Rb4BaF5 (space group I4/m), (310) surface by r2SCAN => work function 1.9 eV
Ni6Rh7 (space group R-3m) by r2SCAN => largest atomic moment 1.12 μB, magnetisation 0.66 T, size of the spin polarisation at Fermi level 65 %, lead of parallel spins over the best other order 12 meV per magnetic atom